Computed values

DFT-r2SCAN run on Sn5C (P3m1) (remark: doubtful) finished: resistivity at 300 K = 114.6 μΩ cm
DFT-r2SCAN run on Sn2Ti (Fddd) finished: resistivity at 300 K = 18.6 μΩ cm
DFT-PBEsol run on Pt3Rh (P-6m2) (remark: doubtful) finished: resistivity at 300 K = 17.6 μΩ cm
DFT-PBEsol run on Pd2PtTi (Cmcm), in the TiPtNi2 lattice finished: resistivity at 300 K = 16.9 μΩ cm
DFT-r2SCAN run on VHf3N4 (Pmm2) finished: resistivity at 300 K = 71.1 μΩ cm
DFT-PBEsol run on Ru2YLuSi2 (P4mm) finished: resistivity at 300 K = 39.8 μΩ cm
DFT-PBEsol run on HfSb2 (P4/nmm) finished: resistivity at 300 K = 32.7 μΩ cm
DFT-r2SCAN run on GaZn2Pt (P6_3/mmc) finished: resistivity at 300 K = 12.6 μΩ cm
DFT-r2SCAN run on Mo3TiTa (I4mm) finished: resistivity at 300 K = 11.4 μΩ cm
DFT-PBEsol run on Al3Ta2 (C2/m) finished: resistivity at 300 K = 27.7 μΩ cm
DFT-PBEsol run on Al2ZnPtLa (I4mm) finished: resistivity at 300 K = 23.3 μΩ cm
DFT-PBEsol run on AlNiMo (Imma) finished: resistivity at 300 K = 34.5 μΩ cm